DFT results

With r²SCAN, we obtain for CaPd5Sn3 (Cmcm) a formation enthalpy of -0.6 eV/atom.

Calculations on GdOAt (P4/nmm) with r²SCAN+rVV10 shifted to the HSE06 gap yield a threshold energy for direct absorption of 1 per micrometer of 3.89 eV, a calculated absorption threshold measured from the band-gap energy of 0.23 eV, a threshold energy for direct absorption of 10 per micrometer of 4.31 eV, a direct absorption coefficient at 589 nm of 0.00 per μm and an ideal solar cell efficiency for a 0.5 μm thick absorber with direct absorption only of 0.1 %.